DFT results

Task: estimate the r²SCAN result for Y4HfIr5 in P4/mmm.
Answer: average volume per atom 19.4 Å³/atom